DFT results

| compound | system | theory | remark | result |
|---|---|---|---|---|
| initially bare GaN(10-10), after adsorbing 12.2 F per nm² | 0.99 nm² cell | r2SCAN+rVV10 | a rebuilt layer, which a real surface needn't reach; from a provisional projection | mean ICOHP per F–Ga bond, added F with 2 Ga neighbours -4.41 eV; average F–Ga ICOBI of added F atoms coordinated to 2 Ga 0.38 |
| restructured, fluorinated β-Ga2O3(010) surface bearing terminal and bridging fluorine, after uptake of 1.5 HF molecules per nm² | cell area 1.37 nm² | r2SCAN+rVV10 | a rebuilt layer, which a real surface needn't reach; from a provisional projection | mean F-Ga ICOHP (added F bonded to 1 Ga and 1 H) -3.46 eV; mean F-Ga bond order ICOBI (added F bonded to 1 Ga and 1 H) 0.29; mean F-H ICOHP (added F bonded to 1 Ga and 1 H) -8.33 eV; mean F-H bond order ICOBI (added F bonded to 1 Ga and 1 H) 0.56 |
| OH-terminated a-InGaZnO4 with 0.9 HF/nm² adsorbed (rearranged structure) | cell area 1.16 nm² | r2SCAN+rVV10 | from a provisional projection; one patch of a glass that a learned potential made | mean ICOHP per F–Ga bond, added F with 1 Ga neighbours -5.97 eV; average F–Ga ICOBI of added F atoms coordinated to 1 Ga 0.52 |